DFT results

DFT (PBEsol) run on (10-10)-oriented Ga3Pd2RhSc3 surface (P-62m), 12.6 Å slab finished: D(E) averaged from about 0.2 eV below to about 0.2 eV above EF = 0.678 states/eV per atom
DFT (LDA) run on Pd2GeSi (P21) finished: D(E) averaged from about 0.2 eV below to about 0.2 eV above EF = 0.293 states/eV per atom
hybrid DFT (HSE06) run on Ga2La2Mg, slab model of the (100) surface, film thickness ~8 Å, plane indexed on the ordered lattice, Si replacing the outermost Ga atoms finished: D(E) averaged from about 0.2 eV below to about 0.2 eV above EF = 0.513 states/eV per atom
DFT (PBEsol) run on (100)-oriented MnScSi surface (P4/nmm), 7.5 Å slab finished: D(E) averaged from about 0.2 eV below to about 0.2 eV above EF = 1.014 states/eV per atom, spin polarization near EF = -11.79 %, maximum local spin moment = 2.541 Bohr magnetons
DFT (r2SCAN) run on PdAuAl4 (P4/mmm), (101) surface, 13.7 Å film finished: D(E) averaged from about 0.2 eV below to about 0.2 eV above EF = 0.414 states/eV per atom
r2SCAN+SOC run on (101)-oriented L10 CuAu surface (P4/mmm), 6.6 Å slab finished: D(E) averaged from about 0.2 eV below to about 0.2 eV above EF = 0.314 states/eV per atom
DFT (r2SCAN) run on La2Ru2Ga2C, (100) film, about 13 Å thick (on the ordered crystal's own axes), with In for the outermost Ga finished: D(E) averaged from about 0.2 eV below to about 0.2 eV above EF = 0.589 states/eV per atom
BLYP run on Ti5VGa6 (Immm), (001) surface, 17.5 Å film finished: D(E) averaged from about 0.2 eV below to about 0.2 eV above EF = 0.739 states/eV per atom
LDA+SOC run on CoIr4, slab model of the (0001) surface, roughly 11 Å in thickness, corresponding to a {111} face of the cubic parent finished: D(E) averaged from about 0.2 eV below to about 0.2 eV above EF = 1.308 states/eV per atom, maximum local spin moment = 1.333 Bohr magnetons, highest atom-resolved orbital moment mL in absolute value = 0.089 Bohr magnetons
r2SCAN+SOC run on (100)-oriented Os2YSi2 surface (I4/mmm), 4.1 Å slab finished: D(E) averaged from about 0.2 eV below to about 0.2 eV above EF = 0.859 states/eV per atom
DFT (PBEsol) run on AlGd, slab model of the (110) surface, t ≈ 8 Å, outermost Al atoms replaced with In finished: D(E) averaged from about 0.2 eV below to about 0.2 eV above EF = 1.159 states/eV per atom, spin polarization near EF = -7.43 %, maximum local spin moment = 6.954 Bohr magnetons
r2SCAN+D4 run on In2MgP2 (P63/mmc) finished: D(E) averaged from about 0.2 eV below to about 0.2 eV above EF = 0.034 states/eV per atom
BLYP run on Rh2Cr, slab model of the (010) surface, t_film ≈ 14 Å, surface ∥ parent {10-10}_hex finished: D(E) averaged from about 0.2 eV below to about 0.2 eV above EF = 1.347 states/eV per atom
DFT (LDA) run on (001)-oriented Sn2Ni8Sb surface (Immm), 10.9 Å slab finished: D(E) averaged from about 0.2 eV below to about 0.2 eV above EF = 0.811 states/eV per atom
DFT (r2SCAN) run on (11-20)-oriented V2CGe surface (R3m), 4.4 Å slab finished: D(E) averaged from about 0.2 eV below to about 0.2 eV above EF = 0.595 states/eV per atom
WC run on Ti2TaSn (P4/mmm), (110) surface, 7.2 Å film finished: D(E) averaged from about 0.2 eV below to about 0.2 eV above EF = 1.054 states/eV per atom
DFT (PBEsol) run on (11-20)-oriented NiCo2PdGe2 surface (P3m1), 8.0 Å slab finished: D(E) averaged from about 0.2 eV below to about 0.2 eV above EF = 0.882 states/eV per atom, spin polarization near EF = -33.29 %, maximum local spin moment = 1.172 Bohr magnetons
r2SCAN+SOC run on La3Sb (Pm-3m) finished: D(E) averaged from about 0.2 eV below to about 0.2 eV above EF = 1.177 states/eV per atom, Fermi-surface average of vF = 4.087 10⁵ m/s
hybrid DFT (HSE06) run on (110)-oriented RhIr surface (Pmmn), 11.0 Å slab finished: D(E) averaged from about 0.2 eV below to about 0.2 eV above EF = 0.931 states/eV per atom
TASK run on (001)-oriented Zr4Hf4Sc3 surface (Immm), 17.4 Å slab finished: D(E) averaged from about 0.2 eV below to about 0.2 eV above EF = 1.089 states/eV per atom
HSE12s run on RuAl8 (I4/mmm), (001) surface, 7.8 Å film (remark: doubtful) finished: D(E) averaged from about 0.2 eV below to about 0.2 eV above EF = 0.278 states/eV per atom
DFT (r2SCAN) run on GaIn4Te3Se2 (R-3m) (remark: doubtful) finished: D(E) averaged from about 0.2 eV below to about 0.2 eV above EF = 0.448 states/eV per atom
hybrid DFT (HSE06) run on Cr2GaC (R-3m), (11-20) surface, 4.3 Å film finished: D(E) averaged from about 0.2 eV below to about 0.2 eV above EF = 0.286 states/eV per atom, spin polarization near EF = 23.23 %, maximum local spin moment = 2.517 Bohr magnetons
HISS run on (110)-oriented PbYb surface (P4/mmm), 5.0 Å slab (remark: doubtful) finished: D(E) averaged from about 0.2 eV below to about 0.2 eV above EF = 0.372 states/eV per atom
DFT (LDA) run on (0001)-oriented Ga4Ir2Sc surface (R-3m), 13.8 Å slab finished: D(E) averaged from about 0.2 eV below to about 0.2 eV above EF = 0.535 states/eV per atom
DFT (PBEsol) run on (111)-oriented NbRb2Cl6 surface (Fm-3m), 11.5 Å slab finished: D(E) averaged from about 0.2 eV below to about 0.2 eV above EF = 1.161 states/eV per atom
r2SCAN+SOC run on (100)-oriented ZnRh2Ta surface (I4/mmm), 8.1 Å slab finished: D(E) averaged from about 0.2 eV below to about 0.2 eV above EF = 0.718 states/eV per atom
BLYP run on (10-10)-oriented Al3NiCa3Si2 surface (P-62m), 11.8 Å slab finished: D(E) averaged from about 0.2 eV below to about 0.2 eV above EF = 0.616 states/eV per atom
hybrid DFT (HSE06) run on TiZrSiGe (Pm) finished: D(E) averaged from about 0.2 eV below to about 0.2 eV above EF = 0.276 states/eV per atom
DFT (PBEsol) run on (10-10)-oriented AuIr2La3Mg3 surface (P-62m), 19.6 Å slab finished: D(E) averaged from about 0.2 eV below to about 0.2 eV above EF = 0.640 states/eV per atom
hybrid DFT (HSE06) run on (110)-oriented ZnZr3O surface (Cmcm), 9.7 Å slab finished: D(E) averaged from about 0.2 eV below to about 0.2 eV above EF = 0.603 states/eV per atom
hybrid DFT (HSE06) run on (10-10)-oriented Pd2PtTe6 surface (R-3), 8.1 Å slab finished: D(E) averaged from about 0.2 eV below to about 0.2 eV above EF = 0.386 states/eV per atom